At the HSE06 on r2SCAN geometries level, a Ga atom (neighbours O at 1.84, 1.87 and 1.87 Å; nearest metal Zn at 2.56 Å; 2.09 Å from the defect) with the most spin in its sphere at an O vacancy (charge +1; the missing O was bonded to 2 Ga and 2 Zn; nearest metals Zn at 1.8 Å, Ga at 2.1 Å, Ga at 2.4 Å, Zn at 2.6 Å and Ga at 3.1 Å) in reduced-density amorphous InGaZnO<sub>4</sub> (ρ = 5.53 g cm⁻³) (remark: a learned potential made the glass; this form is never the stable one in HSE06) shows a net s spin on the atom (in its PAW sphere) of 0.079 electrons, a net p spin on the atom (in its PAW sphere) of 0.108 electrons and a net d spin on the atom (in its PAW sphere) of 0.014 electrons.
At the HSE06 on r2SCAN geometries level, an O atom (neighbours Ga at 1.85 Å (which has 3 O), Zn at 1.95 Å (4 O), Zn at 1.95 Å (3 O); 2.36 Å from the defect) at an O vacancy holding one H (charge 0; as H on metal; the missing O was bonded to 1 Ga and 3 Zn; nearest metals Ga at 1.7 Å, Zn at 2.0 Å, Zn at 2.0 Å, Zn at 2.2 Å and Zn at 3.1 Å) in amorphous Ga-Zn-O with Ga:Zn = 1:5 (remark: a learned potential made the glass; this form is never the stable one in HSE06) shows a net s spin on the atom (in its PAW sphere) of 0.004 electrons and a net p spin on the atom (in its PAW sphere) of 0.043 electrons.
According to LAK on r2SCAN geometries, an In atom (neighbours O at 2.09, 2.11, 2.13, 2.16 and 2.27 Å; nearest metal Ga at 2.94 Å; 3.9 Å from the defect) at an O vacancy (charge +1; the missing O was bonded to 2 Ga and 1 Zn; nearest metals Ga at 1.5 Å, Ga at 1.6 Å, Zn at 3.0 Å, Zn at 3.1 Å and Zn at 3.5 Å) in a-In–Ga–Zn–O with cation ratio In:Ga:Zn = 1:3:6 (remark: a learned potential made the glass; this form is never the stable one in HSE06) has a net s spin on the atom (in its PAW sphere) of 0.004 electrons, a net p spin on the atom (in its PAW sphere) of 0.001 electrons and a net d spin on the atom (in its PAW sphere) of 0.001 electrons.
According to LAK on r2SCAN geometries, an O atom (neighbours Ga at 1.85 Å (which has 3 O), Ga at 1.91 Å (4 O), Ga at 2.04 Å (5 O); 2.05 Å from the defect) at an O vacancy holding one H (charge 0; as H on metal; the missing O was bonded to 2 Ga and 1 Zn; nearest metals Ga at 1.6 Å, Zn at 2.1 Å, Ga at 2.3 Å, Ga at 3.1 Å and Zn at 3.1 Å) in a-In–Ga–Zn–O with cation ratio In:Ga:Zn = 1:2:1 (remark: a learned potential made the glass; this form is never the stable one in HSE06) has a net s spin on the atom (in its PAW sphere) of 0.004 electrons and a net p spin on the atom (in its PAW sphere) of 0.045 electrons.
At the LAK on r2SCAN geometries level, an O atom (neighbours Ga at 1.86 Å (which has 4 O), Ga at 1.89 Å (3 O), Ga at 1.90 Å (4 O); 2.96 Å from the defect) at an O vacancy (charge +1; the missing O was bonded to 2 Ga and 2 Zn; nearest metals Ga at 1.8 Å, Zn at 2.0 Å, Zn at 2.2 Å, Ga at 2.3 Å and Ga at 3.2 Å) in amorphous Ga-Zn-O with Ga:Zn = 5:1 (remark: a learned potential made the glass; this form is never the stable one in HSE06) shows a net s spin on the atom (in its PAW sphere) of 0.008 electrons and a net p spin on the atom (in its PAW sphere) of 0.047 electrons.
At the LAK on r2SCAN geometries level, a Ga atom (neighbours O at 1.84, 1.86, 1.93, 1.99 and 2.02 Å; nearest metal Ga at 2.80 Å; 3.08 Å from the defect) at interstitial H (charge 0; as unbonded H; nearest metals Ga at 2.4 Å, Ga at 2.7 Å, Ga at 2.8 Å, Ga at 2.9 Å and Ga at 3.0 Å) in amorphous Ga2O3 (remark: a learned potential made the glass; this form is never the stable one in HSE06) shows a net s spin on the atom (in its PAW sphere) of -0.001 electrons, a net p spin on the atom (in its PAW sphere) of -0.001 electrons and a net d spin on the atom (in its PAW sphere) of 0.000 electrons.
According to HSE06 on r2SCAN geometries, a Zn atom (neighbours O at 1.94 and 2.05 Å; H at 1.63 Å; nearest metal Ga at 2.54 Å; 1.63 Å from the defect) at an O vacancy holding one H (charge 0; as H on metal; the missing O was bonded to 1 Ga and 3 Zn; nearest metals Zn at 1.7 Å, Zn at 2.0 Å, Ga at 2.2 Å, Zn at 2.7 Å and Ga at 3.3 Å) in amorphous Ga-Zn-O with Ga:Zn = 1:1 (remark: a learned potential made the glass; this form is never the stable one in HSE06) has a net s spin on the atom (in its PAW sphere) of 0.038 electrons, a net p spin on the atom (in its PAW sphere) of 0.065 electrons and a net d spin on the atom (in its PAW sphere) of 0.012 electrons.
At the r²SCAN level, an In atom (neighbours O at 2.06, 2.11, 2.12, 2.13, 2.40 and 2.47 Å; nearest metal In at 3.11 Å; 4.9 Å from the defect) at an O vacancy (charge +1; the missing O was bonded to 2 In and 2 Ga; nearest metals Ga at 1.8 Å, Ga at 1.9 Å, In at 2.2 Å, In at 2.4 Å and Ga at 3.5 Å) in a-In–Ga–Zn–O with cation ratio In:Ga:Zn = 3:2:1 (remark: a learned potential made the glass; this form is never the stable one in HSE06) shows a net s spin on the atom (in its PAW sphere) of 0.004 electrons, a net p spin on the atom (in its PAW sphere) of 0.005 electrons and a net d spin on the atom (in its PAW sphere) of 0.002 electrons.
According to LAK on r2SCAN geometries, an O atom (neighbours Ga at 1.86 Å (which has 3 O), Ga at 1.89 Å (4 O), In at 2.24 Å (5 O); 3.12 Å from the defect) at an O vacancy (charge +1; the missing O was bonded to 1 In, 1 Ga and 1 Zn; nearest metals Ga at 1.7 Å, Zn at 2.0 Å, In at 2.5 Å, Ga at 3.1 Å and In at 3.5 Å) in a-In–Ga–Zn–O with cation ratio In:Ga:Zn = 1:3:2 (remark: a learned potential made the glass; this form is never the stable one in HSE06) has a net s spin on the atom (in its PAW sphere) of 0.006 electrons and a net p spin on the atom (in its PAW sphere) of 0.072 electrons.
At the r²SCAN level, a Ga atom (neighbours O at 1.78, 1.80 and 1.85 Å; nearest metal In at 3.04 Å; 2.18 Å from the defect) at an O vacancy (charge +1; the missing O was bonded to 3 In and 1 Ga; nearest metals In at 1.9 Å, Ga at 2.2 Å, In at 2.7 Å, In at 3.4 Å and In at 3.6 Å) in amorphous In-Ga-Zn oxide (In:Ga:Zn = 2:1:1) (remark: a learned potential made the glass; this form is never the stable one in HSE06) shows a net s spin on the atom (in its PAW sphere) of 0.029 electrons, a net p spin on the atom (in its PAW sphere) of 0.054 electrons and a net d spin on the atom (in its PAW sphere) of 0.015 electrons.
According to r²SCAN, an In atom (neighbours O at 2.05, 2.07, 2.16 and 2.23 Å; nearest metal Zn at 2.98 Å; 2.13 Å from the defect) with the most spin in its sphere at an O vacancy (charge +1; the missing O was bonded to 1 In, 1 Ga and 1 Zn; nearest metals In at 2.1 Å, Zn at 2.2 Å, Ga at 2.5 Å, Zn at 3.4 Å and Zn at 3.5 Å) in a-In–Ga–Zn–O with cation ratio In:Ga:Zn = 2:1:2 (remark: a learned potential made the glass; it may ionize in a larger cell; this form is never the stable one in HSE06) has a net s spin on the atom (in its PAW sphere) of 0.095 electrons, a net p spin on the atom (in its PAW sphere) of 0.075 electrons and a net d spin on the atom (in its PAW sphere) of 0.005 electrons.